formula; case; theory; remark; result
α-cristobalite SiO2(101) with 4.9 single silanols per nm²; "reaction O-SiPh(OMe)2* + H2O + H2O → O-SiPh(OH)(OMe)* + MeOH + H2O (co-reactant's ligand exchange; following O-H* + SiPh(OMe)3 → O-SiPh(OMe)2* + MeOH; the grafted Si is bonded to one O of the surface), 1.63 nm² cell"; RPBE//r2SCAN+rVV10; "r2SCAN+rVV10 missed its lab check on barriers; a higher saddle may lie on the way"; "activation energy with respect to the adsorbed reactant 1.41 eV; transition state energy with respect to the isolated reactants 0.79 eV; energy barrier of the reverse surface reaction, from adsorbed products 0.95 eV; overall energy barrier including desorption (largest rise from any state to a later one) 1.48 eV"
H-terminated Si(110) except at the reaction site; reaction SiH2Cl2(g) → SiHCl2* + H* (dissociative adsorption) at two bonded surface atoms (bare Si and bare Si), 1.25 nm² cell; HSE06-D3(BJ)//r2SCAN+rVV10 with a CCSD(T) cluster correction; r2SCAN+rVV10 missed its lab check on barriers; "activation energy with respect to the adsorbed reactant 0.42 eV; transition state energy with respect to the isolated reactants 0.02 eV; backward reaction barrier 2.50 eV; ΔE‡_overall, largest rise from any state to a subsequent one 0.42 eV"
Cl-terminated Si(001)-(2×1) under −3.0% biaxial strain; "reaction Ge (second layer) + Si (top layer) → Ge (top layer) + Si (second layer) (direct exchange between the top two layers; the two bonded atoms swap places directly, with no adatom or vacancy to help), 2.22 nm² cell"; r2SCAN+rVV10; "not checked against measurements; a structure isn't fully relaxed"; "barrier height 3.24 eV; backward reaction barrier 2.90 eV; ΔE‡_overall, largest rise from any state to a subsequent one 3.24 eV"